Simulation summary

formula	case	functional	remark	result
O interstitial defect in a low-density amorphous InGaZnO₄ network (4.75 g cm⁻³)	site relaxing to an O–O peroxide dimer in the 0 charge state, with neighbors Ga at 1.89 Å and In at 2.15 Å on one end, Zn at 2.05 Å and In at 2.22 Å on the other	HSE	a learned potential made the glass; not checked against measurements, and a related check on crystals missed; one site in one model; includes a lasting rearrangement of the glass	transition level (0/-2) above Ev 1.35 eV
amorphous SiO₂ surface bearing 4.1 OH groups per nm²	reaction O-H* + Hf(OtBu)4 → O-Hf(OtBu)3* + tBuOH (Hf(OtBu)4 = tetrakis(tert-butoxo)hafnium) at a full inhibitor layer of bis(dimethylamino)dimethylsilane (bound by SiMe2(NMe2)2 + H* → SiC4H12N* + C2H7N; 2.1 per nm²), less one molecule per cell,, in-plane cell area 1.45 nm², pressure of the gas 10 Pa	transition-state theory on optB88-vdW//r²SCAN+rVV10	not checked against measurements; crowded by its periodic images; one patch of a glass that a learned potential made; the reference layer relaxed to a lower form; the slab has a lower form; with estimated vibrations	Arrhenius activation energy of the reaction from the adsorbed state at 250 °C 0.54 eV; log10 of the first-order rate constant for reaction of the adsorbed species, in s⁻¹, at 250 °C 6.4